Simulation summary

compound & symmetry & case & functional & result \\
\hline
Ge4SnSSe4 & R3m & +0.75% uniaxial strain along [1-100] & r²SCAN & lowest optical phonon at the zone centre (negative if imaginary) 35.13 cm⁻¹ \\
ZnGeO3 & Amm2 & +2.4% uniaxial strain along [010] & r2SCAN+D3(BJ)-ATM & lowest optical phonon at the zone centre (negative if imaginary) 74.60 cm⁻¹; mean electronic relative permittivity 3.140; long-wavelength refractive index (mean over directions) 1.772 \\
Cd2 Hg1 Mg1 S4 & Pm & -1.2% [001] uniaxial strain & r²SCAN & lowest optical phonon at the zone centre (negative if imaginary) 29.10 cm⁻¹; mean electronic relative permittivity 5.482; long-wavelength refractive index (mean over directions) 2.341 \\
Rb2CaMgF6 & Fm-3m & - & r²SCAN & lowest optical phonon at the zone centre (negative if imaginary) 86.05 cm⁻¹ \\
KHS & P21/m & +1.2% biaxial strain in the (001) plane & PBEsol & lowest optical phonon at the zone centre (negative if imaginary) 47.34 cm⁻¹; mean electronic relative permittivity 2.945; long-wavelength refractive index (mean over directions) 1.716 \\
SrCu2Te2 & I4/mmm & - & r²SCAN & lowest optical phonon at the zone centre (negative if imaginary) 20.67 cm⁻¹ \\
As1 Bi1 O6 Sr1 & P312 & under biaxial strain of -1.2% in the (0001) plane & HSE06 & lowest optical phonon at the zone centre (negative if imaginary) 117.1 cm⁻¹ \\
Ca1 Sb2 Ti1 & R3m & - & r²SCAN & lowest optical phonon at the zone centre (negative if imaginary) 110.8 cm⁻¹ \\
Be1 S2 Se2 Zn3 & Cmm2 & under biaxial strain of -1% in the (001) plane & PBEsol & lowest optical phonon at the zone centre (negative if imaginary) 77.17 cm⁻¹; mean electronic relative permittivity 6.463; long-wavelength refractive index (mean over directions) 2.542 \\
AuO2F6 & P-1 & at 1 GPa & HSE06+D3(BJ) & lowest optical phonon at the zone centre (negative if imaginary) 61.97 cm⁻¹ \\
MgScTiCSn & Pmmm & +2.25% uniaxial strain along [010], other dimensions held & HSE06 & lowest optical phonon at the zone centre (negative if imaginary) 119.9 cm⁻¹ \\
Al1 Ga1 Y2 & Fm-3m & - & PBEsol & lowest optical phonon at the zone centre (negative if imaginary) 151.6 cm⁻¹ \\
As4 Si1 Sn1 Zn2 & I-42m & pressure: 1 GPa & MACE-MPA-0 (machine-learned potential) & lowest optical phonon at the zone centre (negative if imaginary) 71.55 cm⁻¹ \\
Pd3 Si1 & Pm-3m & - & PBEsol & lowest optical phonon at the zone centre (negative if imaginary) 29.33 cm⁻¹ \\
C1 Ca1 P2 & R-3m & - & PBEsol & lowest optical phonon at the zone centre (negative if imaginary) 133.9 cm⁻¹ \\
Zn2CdHgS3Se & Amm2 & - & PBEsol & lowest optical phonon at the zone centre (negative if imaginary) 29.85 cm⁻¹ \\
SiSTe & R-3m & +1.5% biaxial strain in the (0001) plane, other dimensions held & r2SCAN+D3(BJ) & lowest optical phonon at the zone centre (negative if imaginary) 23.12 cm⁻¹ \\
Ba2 Cl2 F1 H1 & P-4m2 & - & PBEsol & lowest optical phonon at the zone centre (negative if imaginary) 81.26 cm⁻¹; mean electronic relative permittivity 3.439; long-wavelength refractive index (mean over directions) 1.855; birefringence (extraordinary less ordinary index) -0.003 \\
Ba1 Sr3 Te4 & Cmmm & - & PET-MAD-S 1.6 (machine-learned potential) & lowest optical phonon at the zone centre (negative if imaginary) 44.75 cm⁻¹ \\
Mo1 S6 Sn1 W1 & Cm & -1% [010] uniaxial strain & rVV10 & lowest optical phonon at the zone centre (negative if imaginary) 38.07 cm⁻¹ \\
Ni5 Ta1 & P-62m & - & BEEF-vdW & lowest optical phonon at the zone centre (negative if imaginary) 133.8 cm⁻¹ \\
Nb2 Si2 Ta1 & P4/mbm & - & PET-MAD-S 1.6 (machine-learned potential) & lowest optical phonon at the zone centre (negative if imaginary) 110.1 cm⁻¹ \\
C3 Nb1 Ta4 V1 & P3m1 & - & PBEsol & lowest optical phonon at the zone centre (negative if imaginary) 58.53 cm⁻¹; resistivity from phonons at 300 K (in the basal plane) 25.58 μΩ cm; resistivity from phonons at 300 K (along c) 27.16 μΩ cm; electron-phonon coupling constant λ 0.214; electrons' mean free path at 300 K 13.39 nm \\
As1 Cd1 Se1 Tl1 & R3m & - & PET-OMat-S (machine-learned potential) & lowest optical phonon at the zone centre (negative if imaginary) 29.32 cm⁻¹ \\